{"formula": "BaAuGe", "sg": "P6_3/mmc, #194", "xc": "HSE", "calculated band gap [eV]": 0.0}
{"formula": "CsYHgF6", "sg": "P312, #149", "case": "+1% uniaxial strain along [0001]", "xc": "HSE12+SOC", "calculated band gap [eV]": 5.9}
{"formula": "MgZr3", "sg": "Pm-3m, #221", "xc": "r²SCAN", "calculated band gap [eV]": 0.0}
{"formula": "SrRuRhSi2", "sg": "I-4m2, #119", "xc": "HSE", "calculated band gap [eV]": 0.0}
{"formula": "ZrGeO4", "sg": "I41/amd", "xc": "B3LYP", "calculated band gap [eV]": 6.5}
{"formula": "BaCaCu4Si4", "sg": "Cmmm", "case": "on the lattice of BaCaAu4Si4", "xc": "HSE", "calculated band gap [eV]": 0.0}
{"formula": "Ti2Ge5C7", "sg": "R3m, #160", "case": "+2.4% biaxial strain in the (0001) plane", "xc": "HSE", "calculated band gap [eV]": 1.7}
{"formula": "HgMn3Se3Te", "sg": "P3m1, #156", "xc": "M06-SX", "remark": "not the ground state", "calculated band gap [eV]": 1.1}
{"formula": "BiSAt", "sg": "P2_1/m, #11", "xc": "r2SCAN+D3(BJ)+SOC", "calculated band gap [eV]": 0.2}
{"formula": "RaSrSTe", "sg": "R3m", "case": "on the lattice of BaSrSTe", "xc": "rVV10", "calculated band gap [eV]": 1.5}
{"formula": "Na2LiNb3O6", "sg": "Cm, #8", "xc": "r2SCAN+D3(BJ)-ATM", "calculated band gap [eV]": 1.8}
{"formula": "CsLaO2", "sg": "P6_3/mmc, #194", "xc": "HSE", "calculated band gap [eV]": 4.2}
{"formula": "RuIn3", "sg": "P42/mnm", "case": "+0.8% uniaxial strain along [110]", "xc": "vdW-DF", "calculated band gap [eV]": 0.3}
{"formula": "HfTeH2", "sg": "R3m, #160", "xc": "GGA-PBEsol", "calculated band gap [eV]": 0.1}
{"formula": "CuAgIn2S2Se2", "sg": "P1, #1", "xc": "HSE", "calculated band gap [eV]": 1.1}
{"formula": "Ta2Ti2Ru", "sg": "I4/mmm, #139", "xc": "HSE", "calculated band gap [eV]": 0.0}
{"formula": "MgTiN2", "sg": "R-3m, #166", "case": "+3% biaxial strain in the (0001) plane, other dimensions held", "xc": "revM06", "calculated band gap [eV]": 3.2}
{"formula": "cubic diamond (carbon)", "case": "-1.5% biaxial strain in the (110) plane", "xc": "HSEsol", "calculated band gap [eV]": 5.0, "observed": "unstrained C (diamond, Fd-3m): band gap = 5.47 eV (300 K)"}
{"formula": "Rh2ZnGa", "sg": "P4/mmm, #123", "xc": "BEEF-vdW", "calculated band gap [eV]": 0.0}
{"formula": "AgZn2AlTe4", "sg": "I-42m, #121", "xc": "HSE", "calculated band gap [eV]": 2.0}
{"formula": "MgZnHfTiN4", "sg": "P2/m, #10", "xc": "HSE", "calculated band gap [eV]": 1.8}
{"formula": "AgCuAl2O4", "sg": "P-6m2", "case": "+0.5% biaxial strain in the (0001) plane", "xc": "HSE", "calculated band gap [eV]": 2.5}
{"formula": "MgZnTe2", "sg": "P-4m2, #115", "xc": "DD-RSH-CAM", "calculated band gap [eV]": 3.0}
{"formula": "MgZn3Se3Te", "sg": "Amm2, #38", "case": "+3% biaxial strain in the (001) plane, other dimensions held", "xc": "PBEsol+D3(BJ)", "calculated band gap [eV]": 0.9}
{"formula": "ZnIn4N4S", "sg": "R3m, #160", "xc": "HSE", "calculated band gap [eV]": 0.4}
{"formula": "scandium aluminate", "sg": "P2_1/m, #11", "case": "+3% biaxial strain in the (100) plane", "xc": "HSE", "calculated band gap [eV]": 6.4}
{"formula": "HfWZr2C4", "sg": "Pmmm, #47", "xc": "HSE", "calculated band gap [eV]": 0.0}
{"formula": "MoRu3Co2", "sg": "P-6m2, #187", "xc": "r²SCAN", "calculated band gap [eV]": 0.0}
{"formula": "MgZn2CdTeSSe2", "sg": "Pm", "xc": "r²SCAN", "calculated band gap [eV]": 1.4}
{"formula": "HgTl2PbCl4", "sg": "C2/m, #12", "case": "-1% biaxial strain in the (100) plane", "xc": "HSE", "calculated band gap [eV]": 2.4}
{"formula": "Ti2HgI2Br2", "sg": "C2/m, #12", "xc": "GGA-PBEsol", "calculated band gap [eV]": 0.2}
{"formula": "TiCu3", "sg": "Pmmn", "case": "-3% uniaxial strain along [010]", "xc": "WC", "calculated band gap [eV]": 0.0}